DFT results

Crystal & Space group & Theory & Hole mass (harmonic mean over directions) [m_e] \\
\hline
Bi2Ge2O7 & Fd-3m & r2SCAN & 2.688 \\